DFT results

[RPBE on r²SCAN geometries] V on W's site in amorphous W50Si20N30, mean over sites (remark: not checked against measurements; a learned potential made the glass; sites were chosen for an easy hop of the host's atom): energy gained on bringing a W vacancy from far away to a neighbouring site = 0.06 eV, Q − Q_self for the vacancy hop, with W as the self-diffusing atom (barrier difference less binding) = -0.22 eV
[ωB97M-V/SMD//B3LYP-D4] the second transition state in the aqueous oxidation of the Ga-As bond of Ga(OH)2(H2O)-AsH2 (a cluster model of GaAs) by HO2⁻, 3 further explicit waters, etchant at 1 mol/L, multistep oxidation; at this point: H transfer: Ga(central)–As(leaving) Wiberg index = 0.56, IAO charge on the central Ga atom = 1.18 e, leaving-arsenic IAO charge = 0.79 e